Calculations on NbRuTe2 (niobium ruthenium telluride) (P21/c) with r2SCAN+rVV10 yield a density of electronic states at ε_F of 0.84 per eV per atom.

Calculations on Ti3Ni4Sb4 (I-42m) with r2SCAN yield an energy separation ΔE to the next valence band of 0.00 eV.

Calculations on Mg2Ti7O15 (magnesium titanium oxide) (P21/m) with r2SCAN+U yield a logarithmic volume derivative of the magnetic moment of 0.34 and a hydrostatic bulk modulus of 180 GPa.

Calculations on zinc tetracyanoborate (P-3m1) with r2SCAN+rVV10 yield a 2p-projected electron count per N site in the occupied bands of 3.6 and a mean energy of the filled nitrogen 2p states measured from the valence band edge of -1.61 eV.

With r2SCAN, we obtain for Mn2NiPtSb2 (R3m) a total DOS at the Fermi energy calculated with SOC of 0.31 per eV per atom.

Calculations on Cu6Zn6In intermetallic (Immm) with r2SCAN yield a 3d-projected electron count per Cu site in the occupied bands of 9.8, an occupied Cu 3d band centre relative to E_F of -3.36 eV, a 3d-projected electron count per Zn site in the occupied bands of 10, an occupied Zn 3d band centre relative to E_F of -7.73 eV, a 5s-projected electron count per In site in the occupied bands of 1.5 and an occupied In 5s band centre relative to E_F of -5.75 eV.

With r2SCAN, we obtain for RaMg3Pb2 intermetallic (C2/m) a shortest Mg–Pb bond length of 2.91 angstrom and a shortest Ra–Pb bond length of 3.75 angstrom.

With r2SCAN, we obtain for Sr2NiSi3 (strontium nickel silicide) (Fmmm) a volume per atom of 22.2 A^3/atom.

With HSE06, we obtain for Li2PuAlH8 (lithium plutonium aluminum hydride) (P-1) a calculated minimum direct band gap of 1.11 eV.

With r2SCAN+rVV10, we obtain for InZrSe2 (indium zirconium selenide) (P-3m1) a 5s-projected electron count per In site in the occupied bands of 1.7, an occupied In 5s band centre relative to E_F of -4.25 eV, a 5p-projected electron count per In site in the occupied bands of 1.2, a 4d-projected electron count per Zr site in the occupied bands of 2.9, a 4p-projected electron count per Se site in the occupied bands of 4.5 and an occupied Se 4p band centre relative to E_F of -3.87 eV.

With r2SCAN, we obtain for FePS (Pmn21) an elastic constant C44 of 160 GPa, an elastic constant C55 of 107 GPa and an elastic constant C66 of 163 GPa.

With r2SCAN, we obtain for Mg2Ir5SiB2 (P4/mbm) a principal component of the electric field gradient at the magnesium site of 0.91 ×10²¹ V/m², a Mg quadrupolar asymmetry parameter η_Q of 0.23, a Mg quadrupolar coupling magnitude of 4.39 MHz, a highest nuclear quadrupole resonance frequency of magnesium of 1.30 MHz, a principal component of the electric field gradient at the silicon site of 3.17 ×10²¹ V/m² and a Si quadrupolar asymmetry parameter η_Q of 0.00.

Calculations on Ba2Cu2Se2S (C2/m) with r2SCAN+SOC yield a r2SCAN+SOC band gap of 1.26 eV.

Calculations on HfCoNiGa (F-43m) with r2SCAN yield a reflectance trough wavelength of 460 nm and a minimum reflectance of the dip of 36 %.

With r2SCAN+rVV10, we obtain for Rb2Mg2S3 (rubidium magnesium sulfide) (C2/m) a principal component of the electric field gradient at the rubidium site of 6.14 ×10²¹ V/m², a Rb quadrupolar asymmetry parameter η_Q of 0.57, a Rb quadrupolar coupling magnitude of 19.8 MHz, a highest nuclear quadrupole resonance frequency of rubidium of 10.4 MHz, a principal component of the electric field gradient at the magnesium site of -0.94 ×10²¹ V/m² and a Mg quadrupolar asymmetry parameter η_Q of 0.89.

Calculations on BiSnF5 (Cm) with r2SCAN shifted to the HSE06 gap+SOC yield a long-wavelength index of refraction of 1.85, a clamped-ion dielectric permittivity ε(∞) of 3.44, an index of refraction at 589 nm of 1.90, a long-wavelength refractive-index anisotropy of 0.068, a birefringence at 589 nm of 0.073 and an Abbe number V_d of 23.

Calculations on Hf3Fe2Co intermetallic (P4/mmm) with r2SCAN yield a principal component of the electric field gradient at the iron site of 0.61 ×10²¹ V/m², a Fe quadrupolar asymmetry parameter η_Q of 0.30, a principal component of the electric field gradient at the cobalt site of 1.15 ×10²¹ V/m², a Co quadrupolar asymmetry parameter η_Q of 0.28, a Co quadrupolar coupling magnitude of 11.7 MHz and a highest nuclear quadrupole resonance frequency of cobalt of 2.49 MHz.

Calculations on Li3Mn(PO4)2 (C2/c) with r2SCAN+U yield a net magnetization of 0.29 μ_B/atom.

Calculations on Cs2GeS4 (C2/m) with r2SCAN+rVV10 yield an elastic constant C11 of 38.8 GPa, an elastic constant C12 of 8.4 GPa, an elastic constant C13 of 12.9 GPa, an elastic constant C22 of 34.5 GPa, an elastic constant C23 of 8.1 GPa and an elastic constant C33 of 35.4 GPa.

With r2SCAN, we obtain for CuMg2WO6 (P21/c) a net magnetization of 0.00 μ_B/atom.

With r2SCAN+rVV10, we obtain for CaTe2 (calcium telluride) (I4/mcm) a 5s-projected electron count per Te site in the occupied bands of 1.9, a mean energy of the filled tellurium 5s states measured from the valence band edge of -11.67 eV, a 5p-projected electron count per Te site in the occupied bands of 4.7 and a mean energy of the filled tellurium 5p states measured from the valence band edge of -3.22 eV.

With r2SCAN, we obtain for the 197Au Mössbauer spectrum of SrLaAu2 (Fm-3m) an Au quadrupole splitting of 0.00 mm/s.

Calculations on NbRh8 intermetallic (I4/mmm) with r2SCAN yield a formation enthalpy of -0.24 eV/atom.

With r2SCAN, we obtain for Zr6InGa (Pm-3) an ε″ (interband, 3 eV) of 11 and an ε″ (interband, 5 eV) of 7.6.